Calculated properties

Q: What does HSE06 hybrid DFT give for ScAgSnS4 (space group Imma, orthorhombic)?
A: The E_form is -1.02 eV/atom.

Q: What does r2SCAN meta-GGA give for substitutional Ti on the Sc site (8-fold site) in Sc3NiC4 (space group Immm, orthorhombic) (1 in 12)?
A: The lattice parameter a is 3.413 Å, the unit-cell edge length b is 4.361 Å, the c lattice constant is 11.79 Å, the average nearest-neighbor distance at the 8-coordinate dopant site is 2.314 Å and the volumetric strain based on volume per atom is -1.216 %.

Q: What does HSE06 hybrid DFT give for substitutional Cl on the B site in YB (space group R-3m, rhombohedral) (1 in 14)?
A: The substitution energy is 1.04 eV.

Q: What does r2SCAN meta-GGA give for the Fe4Pd4Ni (110) surface (space group I4/mmm, tetragonal) (11.4 Å film)?
A: The magnetic moment per atom is 1.63 Bohr magnetons per atom.

Q: What does r2SCAN+SOC give for the (10-10) surface of ZrAgAl (space group P-62m) (17.6 Å film)?
A: The mean density of states in a window of roughly ±0.2 eV centred on E_F is 0.656 states/eV per atom.

Task: estimate the r2SCAN meta-GGA result for the AgCrTe2 (11-20) surface (space group R-3m, rhombohedral) (7.9 Å film).
Answer: magnetic moment per atom 0.75 Bohr magnetons per atom

Task: estimate the r2SCAN meta-GGA result for the Mn4CuS8 (001) surface (space group F-43m, cubic) (9.2 Å film) (remark: not the ground state).
Answer: workfunction 5.58 eV

Q: What does DFT (PBEsol) give for a neutral missing Ca atom in matlockite-type CaFCl (under +1.2% of biaxial strain in the (001) plane, 24-atom cell)?
A: The total magnetic moment per cell is 2 Bohr magnetons and the highest spin magnetic moment among all atomic sites is 0.273 Bohr magnetons.